Simulation summary

Calculations on Cs6Ag3AuI2 (I4mm) with DFT-PBEsol yield a longitudinal sound velocity vl (polycrystalline) of 1.968 km/s, a polycrystalline transverse sound velocity of 1.145 km/s and a Debye temperature from elastic constants of 109.2 K.
With DFT (r2SCAN), we obtain for HfTiRh2As2 (P-4m2) a calculated Eg of 1.1 eV.
Calculations on TiZnBi (I4/mmm) (+1.8% shear strain between [110] and [001]) with hybrid DFT (HSE06) yield a calculated Eg of 0.0 eV.
With DFT (r2SCAN), we obtain for Ta2Pb (I4/mmm) an a of 3.578 Å, a unit cell dimension c of 9.264 Å, a mass per unit volume of 15.94 g/cm3, a ⟨dNN⟩ of 2.911 Å, a shortest Pb–neighbor distance in the first coordination shell of 2.993 Å and a maximum distance from Pb to its first-shell neighbors of 3.014 Å.
With hybrid DFT (HSE06), we obtain for CdCo2P2 (I4/mmm) a second-order elastic constant C33 of 282.2 GPa, a second-order elastic constant C44 of 50.49 GPa, a Poisson's ratio from the Hill-averaged bulk and shear moduli of 0.348, a longitudinal sound velocity vl (polycrystalline) of 5.866 km/s, a polycrystalline transverse sound velocity of 2.834 km/s and a Debye temperature from elastic constants of 404.5 K.
With hybrid DFT (HSE06), we obtain for Cu6In2N (Fm-3m) (remark: doubtful: it includes the strain energy of another functional's geometry) an E_form of 0.2 eV atom⁻¹.
With DFT (r2SCAN), we obtain for NbAg4 (I4/m) ((001)-plane biaxial strain: -2%) an a of 6.287 Å, a unit cell dimension c of 4.312 Å, a mass per unit volume of 10.22 g/cm3, a ⟨dNN⟩ of 2.802 Å, a shortest Nb–neighbor distance in the first coordination shell of 2.815 Å and a maximum distance from Nb to its first-shell neighbors of 2.926 Å.
Calculations on VCo (P21/m) with hybrid DFT (HSE06) yield a volume of 11 A^3/atom.
With vdW-DF3-opt2, we obtain for Ga2TeSSe (Cc) an E_form of -0.5 eV atom⁻¹.
With DFT-PBEsol, we obtain for PbSi3C3Sn (Pm) ((001)-plane biaxial strain: +2%) a volume of 16 A^3/atom.
With MS-PBEl, we obtain for SrEuPt2Ge6 (Amm2) an electronic density of states near the Fermi level (within about 0.2 eV) of 0.497 states/eV per atom, an electron spin polarization in an energy window around EF of 35.64 % and a max. atomic spin moment ms of 6.538 Bohr magnetons.
Calculations on KNa5O2S (Cm) with DFT (LDA) yield a me* of 0.30 m0.